## NaGaIn2Br6 [R-3]
PET-MAD-S 1.6 (machine-learned potential) results
incompressibility: 16 GPa